Task: estimate the r2SCAN+rVV10 result for the etch step *In + *OH + HF(g) → *In-F + H2O(g) (HF turning OH into H2O, with its F going to In) on a-InGaZnO4 surface, OH coverage 6.9 nm⁻² (1.16 nm^2 surface supercell) (remark: one patch of a glass that a learned potential made; the surface is metastable, as it has a lower form).
Answer: zero-point correction to the adsorption energy before reaction 0.05 eV and zero-point correction to the reaction energy (from the separated reactants to the separated products) 0.00 eV

Task: estimate the LDA on r2SCAN geometries result for slip by 1/2[1-11] on the (110) plane in FeAl in Pm-3m, #221 (remark: not checked against measurements).
Answer: unstable stacking fault energy (relaxed only along the normal) 897 mJ/m² and fault energy after the whole slip (relaxed only along the normal) 292 mJ/m²

Task: estimate the r2SCAN ΔSCF on r2SCAN+rVV10 geometries result for a surface Si atom (bonded to F and 3 O, and to N of the adsorbate; 1.2 Å below the adsorbate-free surface's top heavy atom) beside intact adsorbed HNMe2 on α-cristobalite SiO2(101) at a surface fluorine coverage of 4.9 nm⁻² (at a coverage of 0.61/nm²) (remark: its lab check passed, but had no case like this).
Answer: core-level Si 2p3/2 binding energy (from the vacuum level of the adsorbate-free surface, calibrated to one measured line) 109.68 eV, core-level Si 2p3/2 binding-energy shift (relative to the substrate's own line) -0.10 eV, initial-state part of the Si 2p3/2 shift (relative to the substrate's own line) 0.04 eV and final-state (screening) part of the Si 2p3/2 shift (relative to the substrate's own line) -0.14 eV

Q: What does r²SCAN give for an In atom (bonded to 6 O at 2.08 to 2.37 Å) in amorphous phase of In-Ga-Zn-O with 2:1:1 cation stoichiometry (pristine, quenched model 5) (remark: such values missed their lab check, which had only other elements; a learned potential made the glass)?
A: The quadrupole coupling C_Q of ¹¹⁵In is 179 MHz and the field-gradient asymmetry η is 0.62.

Task: estimate the B3LYP-D4/C-PCM result for SiF3–OSiH3 in an aqueous environment (prior to attack on the bond marked by the dash).
Answer: Si-O distance (bond to the leaving group) 1.569 Å

Q: What does ωB97M-V/SMD//B3LYP-D4 give for the aqueous-phase hydrolysis of the In-As linkage by water in the InCl2(H2O)-AsH2 cluster representing InAs (hydrolysis in pure water, 3 additional explicit water molecules) (remark: this method missed its lab check; the metal has fewer neighbors than in many solids, so may react far more easily than its film; the metal may hold too few waters; ωB97M-V's barriers on metals are below measured ones)?
A: The gas-phase electronic part of the Gibbs energy barrier at 25 °C is 33.6 kJ/mol, the continuum solvation part of the Gibbs energy barrier at 25 °C is 16.9 kJ/mol, the zero-point part of the Gibbs energy barrier at 25 °C is -6.6 kJ/mol, the thermal enthalpy part of the Gibbs energy barrier at 25 °C is -2.4 kJ/mol and the entropic (-TΔS) part of the Gibbs energy barrier at 25 °C is 50.6 kJ/mol.

Task: estimate the rev-vdW-DF2//r2SCAN+rVV10 result for a full inhibitor layer of pyridine (bound by pyridine → pyridine*) on hydroxylated monoclinic ZrO2(-111), with 4.5 bridging OH per nm² (1.33 nm² cell, 3.8 molecules per nm²) (remark: r2SCAN+rVV10 missed its lab check on layers' densities and losses; this layer may not form).
Answer: mean reaction energy per molecule -1.05 eV and reaction energy of putting back the most weakly held molecule -0.89 eV

Task: estimate the LDA result for B-substituted wurtzite GaN (8.33% cation-site substitution) ((0001) film, equibiaxial strain -1%, one SQS realization (Ga44B4N48), single polarization domain) (remark: not checked against measurements).
Answer: elastic constant C11 407 GPa, elastic constant C12 159 GPa, elastic constant C13 110 GPa, elastic constant C33 446 GPa and elastic constant C44 102 GPa

Task: estimate the transition-state theory on rev-vdW-DF2//r2SCAN+rVV10 (no better than guessing on published processes) result for the initial uptake of AlCl3 after the inhibitor (dimethylamino)trimethylsilane (100 Pa; a layer with a one-molecule gap in each cell wherever it stays) on adsorbate-free W(110) against non-crystalline Si3N4 with 4.3 NH2 and 4.3 NH per square nanometre (under 10 Pa of precursor) (remark: this method missed its lab check on sticking probabilities; first steps on ideal surfaces, not a film's selectivity; one patch of a glass that a learned potential made; the slab has a lower form; this approach missed its lab check on selectivity; uptake on Si3N4 may be too high; uptake on W(110) may be too high).
Answer: log10 of the uptake rate on W(110) over that on Si3N4 (150 °C) 0.0, log10 of the uptake rate on W(110) over that on Si3N4 (250 °C) 0.0 and log10 of the uptake rate on W(110) over that on Si3N4 (350 °C) 0.0

Task: estimate the r2SCAN+rVV10 result for Rh_2/1T-PtSe2 (monolayer) (prior to any reaction with the substrate) (remark: this method missed its lab check; rests on an intact structure that is metastable against reacting with the surface).
Answer: energy of the heaped or upright form less the flat-lying form 1.39 eV

Task: estimate the HISS result for V_In–H complex near the a-HfO2/a-In3GaZn2O8 interface (3.2 Å deep in a-In3GaZn2O8, measured from interface 1) (remark: one site in one model; shallow levels aren't counted; includes a wider rearrangement of the stack).
Answer: stable charge with the Fermi level at the VBM of amorphous In3GaZn2O8 2 e and stable charge with the Fermi level at the CBM of amorphous In3GaZn2O8 -2 e

Q: What does r2SCAN with HSE06 band edges + a polaron self-interaction correction give for Gd incorporated on the Al sublattice (Gd_Al) in AlN (remark: such peaks were too low in GaN)?
A: The emission peak if radiative (electron capture at charge +1) is 4.36 eV.